First-principles data

monoclinic HfO$_2$(-111) fluorinated to 18.3 F atoms/nm², surface Hf atom (bonded to 5 F and 3 O; 1.8 Å below the surface's top heavy atom; one of 3 alike) | PBEsol ΔSCF on r²SCAN+rVV10 geometries (remark: its lab check passed, but had no case like this; the surface is metastable, as it has a lower form; its calibration, in a metal, may not carry over; less sure for a transition metal in a compound) | core-level Hf 4f7/2 binding energy (from the vacuum level, calibrated to one measured line): 24.06 eV